Computed values

With r²SCAN, we obtain for GaO$_{6}$PaRa$_{2}$ [Fm$\bar{3}$m] a ΔE$_{f}$ of -3.11 eV per atom.
Calculations on CuS$_{3}$Ta [Pnma] (no spin) with r²SCAN yield a ΔE$_{f}$ of -0.92 eV per atom.
Calculations on I$_{12}$MnW$_{2}$Zr [P2/m] with r²SCAN+U+rVV10 yield a ΔE$_{f}$ of -0.59 eV per atom.
With r²SCAN+rVV10, we obtain for Cl$_{6}$LiNb [R$\bar{3}$] a ΔE$_{f}$ of -1.69 eV per atom.
Calculations on Ca5Ga2As6 [Pbam] with r²SCAN+rVV10 yield a ΔE$_{f}$ of -1.14 eV per atom.
Calculations on ErMgRuH6 [F-43m] with r²SCAN yield a ΔE$_{f}$ of -0.48 eV per atom.
With r²SCAN+D4, we obtain for MoO3·2H2O [Cm] a ΔE$_{f}$ of -1.45 eV per atom. Experimentally, H2MoO4(H2O) (yellow, P21/c) has a formation enthalpy of -1359.8 kJ/mol, or -1.4093 eV/atom.
Calculations on CaMgO$_{4}$Si [P$\bar{1}$] with r²SCAN yield a ΔE$_{f}$ of -3.16 eV per atom. In experiments on CaMgO4Si (monticellite, Pnma), the formation enthalpy is -540.6 kcal/mol (298 K).
Calculations on AsErOZn [P4/nmm] with r²SCAN yield a ΔE$_{f}$ of -2.06 eV per atom.
With r²SCAN, we obtain for F$_{6}$MgPa [I4/m] a ΔE$_{f}$ of -3.99 eV per atom.
With r²SCAN+rVV10, we obtain for BeLiN [Pmn2$_{1}$] a ΔE$_{f}$ of -1.02 eV per atom.
With r²SCAN, we obtain for BaCuZnAs2 [Cccm] a ΔE$_{f}$ of -0.69 eV per atom.
With HSE06, we obtain for Ba$_{2}$LaNbO$_{6}$ [C2/m] a ΔE$_{f}$ of -3.11 eV per atom.
With r²SCAN+D4, we obtain for AsCl$_{2}$F$_{7}$S [P2$_{1}$] a ΔE$_{f}$ of -1.75 eV per atom.
With r²SCAN, we obtain for BCNb$_{2}$ [Cmcm] a ΔE$_{f}$ of -0.73 eV per atom.
Calculations on GdO$_{6}$ScW [P321] with PBE0 yield a ΔE$_{f}$ of -3.08 eV per atom.